{"formula": "reaction Co(Me-amd)* + H* → Co* + HMe-amd* on Co/Si-terminated CoSi2(110)", "case": "HMe-amd: N,N'-dimethylacetamidine, Me-amd: N,N'-dimethylacetamidinate", "xc": "rev-vdW-DF2", "Co-N distance in the transition state (breaking bond) [Å]": 2.05, "N-H distance in the transition state (forming bond) [Å]": 1.38, "magnitude of the transition state's imaginary frequency (rigid slab) [cm-1]": 1088, "net Bader charge on the adsorbate in the transition state [e]": -0.39, "zero-point correction to the forward barrier [eV]": -0.07}